DFT results

According to HSE, a Mg dopant on a Si site neighboring a C vacancy in 4H-silicon carbide (4H polytype, charge -1, spin 1/2, on the hexagonal site of C and the quasi-cubic site of Si, about Cs symmetry, nucleus: C with 4 Si at 1.87 to 1.90 Å, 4.88 Å from the atom with the most spin, mean of 2 alike) has a principal ¹³C hyperfine coupling constant of smallest magnitude of 18.4 MHz, a ¹³C hyperfine principal value A<sub>2</sub> (intermediate in magnitude) of 18.7 MHz, an A(¹³C) principal value (largest in magnitude) of 26.7 MHz and a core spin-polarisation contribution to the ¹³C Fermi contact term of -2.27 MHz.

According to HSE06 on r2SCAN+rVV10 geometries, a free-standing (-111) slab of monoclinic (P21/c) Hf<sub>0.5</sub>Zr<sub>0.5</sub>O<sub>2</sub> with 3 cation layers (Hf and Zr on alternating planes, each surface covered with 4 H<sub>2</sub>O per 44 Å² cell) (remark: this method missed its lab check; some molecules are loosely bound and turn easily; sensitive to the arrangement of H; the k-mesh can miss a band edge) has an ionization energy from the bulk VBM averaged over both surfaces of 6.27 eV.

According to r2SCAN+rVV10, a surface O atom (bonded to H and Si; 0.3 Å below the surface's top heavy atom; one of 2 alike) of dried amorphous SiO2, with strained, exposed Si and 1.4 free OH per nm² (remark: one small patch, and a learned potential made the glass; the surface is metastable, as it has a lower form) has a d_O-H of 0.96 angstrom and a d_O-Si of 1.62 angstrom.

At the r2SCAN+rVV10 + transition-state theory with a kT/h prefactor level, an O vacancy near the interface of amorphous HfO2 on amorphous SiO2 (0.3 Å into the amorphous HfO2 from interface 1, total charge 0, reaction: the O vacancy + H2 → 2 H on its cations) (remark: one path at one site in one model; the H2 is bound to the site; not checked against measurements) shows a log10(k<sub>rev</sub>/s⁻¹) with zero-point energy correction at 125 °C of -3.5 and a log10(k<sub>rev</sub>/s⁻¹) with zero-point energy correction at 400 °C of 3.4.